DFT results

compound; space group; theory; remark; result
CaGa2As2 (11-20) (R-3m) covered by Au (110) (Fm-3m); -; r²SCAN+rVV10 with HSE06 band edges; this method failed a lab check: a barrier's change between two metals on one substrate; "ΦBn 0.772 eV; ΦBp -0.369 eV"
P63/mcm Ti5Si3(10-10) on Pca21 ZrO2(110); -; r²SCAN+rVV10; this method failed a lab check: work of separation; ideal work of separation 3.01 J/m2
GaS (0001) (P63/mmc) on In6WO12 (0001) (R-3); -; r²SCAN+rVV10 with HSE06 band edges; -; "valence band step from In6WO12 to GaS 1.45 eV; conduction band step from In6WO12 to GaS 0.00682 eV"
CaCl2 (010) (Pnnm) on SrHCl (001) (P4/nmm); -; r²SCAN+rVV10 with HSE06 band edges; -; "valence band step from SrHCl to CaCl2 -1.37 eV; conduction band step from SrHCl to CaCl2 0.634 eV"
Ti3VC4; R-3m; r2SCAN meta-GGA; -; total magnetic moment per atom 0.0 Bohr magnetons per atom
β-AlGaO3–β-(Al0.75Ga0.25)2O3 heterointerface grown on β-(Al0.75Ga0.25)2O3(001); -; a dielectric-dependent hybrid+SOC; -; "conduction band step from β-AlGaO3 to β-(Al0.75Ga0.25)2O3 0.403 eV; calculated band gap Eg of β-AlGaO3 6.47 eV; calculated band gap Eg of β-(Al0.75Ga0.25)2O3 7.04 eV"
Nb3BeC (niobium beryllium carbide); Cmcm, #63; r2SCAN meta-GGA; -; "shear modulus 127 GPa; E 316 GPa"
Fm-3m Co2FeAl(111) on R-3c Al2O3(0001); -; r²SCAN+rVV10; -; "shortest nearest-neighbor distance across the interface 2.04 Å; interface dipole potential 0.286 eV"
Ti3InB4 (titanium indium boride); P-6m2, #187; BEEF-vdW; -; mean atomic volume 11 Å3/atom
Fm-3m MgS(100) on P-4m2 AlInP2(112) [zincblende (110)], fit 3; -; r²SCAN+rVV10; -; "ideal work of separation 0.336 J/m2; shortest nearest-neighbor distance across the interface 2.35 Å; interface dipole potential -1.08 eV"
LiCl (100) (Fm-3m)/CuGaS2 (110) (I-42d); -; r²SCAN+rVV10; -; "ideal work of separation 0.338 J/m2; shortest nearest-neighbor distance across the interface 2.41 Å; interface dipole potential -0.868 eV"
Sn (110) (I41/amd)/ZnS (110) (F-43m); -; r²SCAN+rVV10; this method failed a lab check: work of separation; ideal work of separation 0.629 J/m2
Na2Se (111) (Fm-3m)/NiBr2 (0001) (R-3m); -; r²SCAN+rVV10; -; "ideal work of separation 0.226 J/m2; shortest nearest-neighbor distance across the interface 3.06 Å; interface dipole potential -0.719 eV"
Fm-3m Cs2PbCl6(111) on Fm-3m Cs2SnCl6(111); -; r²SCAN+rVV10 with HSE06 band edges; -; "valence band step from Cs2SnCl6 to Cs2PbCl6 -0.0649 eV; conduction band step from Cs2SnCl6 to Cs2PbCl6 -1.56 eV"
Fm-3m SrF2(111) on F-43m BAs(111)B, fit 2; -; r²SCAN+rVV10; -; "ideal work of separation 0.273 J/m2; shortest nearest-neighbor distance across the interface 3.18 Å; interface dipole potential -0.465 eV"
In0.3125Ga0.6875As0.1875Sb0.8125–In0.3125Al0.6875As0.3125Sb0.6875 heterointerface grown on GaSb(001); -; HSE06+SOC; -; "conduction band step from In0.3125Ga0.6875As0.1875Sb0.8125 to In0.3125Al0.6875As0.3125Sb0.6875 0.665 eV; valence band step from In0.3125Al0.6875As0.3125Sb0.6875 to In0.3125Ga0.6875As0.1875Sb0.8125 0.381 eV; calculated band gap Eg of In0.3125Ga0.6875As0.1875Sb0.8125 0.292 eV; calculated band gap Eg of In0.3125Al0.6875As0.3125Sb0.6875 1.34 eV"
TiSi2 (010) (Cmcm)/ZnSiAs2 (100) (I-42d); -; r²SCAN+rVV10; this method failed a lab check: work of separation; ideal work of separation 1.60 J/m2
ZnO (10-10) (P63mc) on Cu2CdSiS4 (110) (Pmn21); -; r²SCAN+rVV10 with HSE06 band edges; -; "valence band step from Cu2CdSiS4 to ZnO -1.32 eV; conduction band step from Cu2CdSiS4 to ZnO -1.16 eV"
LiCl (100) (Fm-3m)/LiCoO2 (10-14) (R-3m); -; r²SCAN+rVV10; -; "ideal work of separation 0.444 J/m2; shortest nearest-neighbor distance across the interface 1.97 Å; interface dipole potential 0.221 eV"
InAs–In0.3125Al0.6875As0.4375Sb0.5625 heterointerface grown on In0.3125Al0.6875As0.4375Sb0.5625(001); -; HSE06+SOC; -; "conduction band step from InAs to In0.3125Al0.6875As0.4375Sb0.5625 1.14 eV; valence band step from In0.3125Al0.6875As0.4375Sb0.5625 to InAs -0.104 eV; calculated band gap Eg of InAs 0.302 eV; calculated band gap Eg of In0.3125Al0.6875As0.4375Sb0.5625 1.34 eV"
interface between AlBe and amorphous ZrO2; -; r²SCAN with HSE06 band edges; "a learned potential made the glass; doubtful"; ΦBp 4.27 eV
Pnnm Zr2Se(010) on P-3m1 MgI2(0001); -; r²SCAN+rVV10 with HSE06 band edges; this method failed a lab check: a barrier's change between two metals on one substrate; ΦBp 3.84 eV
GaSb (100) (F-43m)/RbN3 (001) (I4/mcm); -; r²SCAN+rVV10; -; "ideal work of separation 0.826 J/m2; shortest nearest-neighbor distance across the interface 2.10 Å; interface dipole potential 0.485 eV"
Fm-3m ZrN(100) on P63/mmc Ti3Al(10-10); -; r²SCAN+rVV10; -; "ideal work of separation 2.74 J/m2; shortest nearest-neighbor distance across the interface 2.11 Å; ΔΦ (ZrN relative to Ti3Al) -1.37 eV"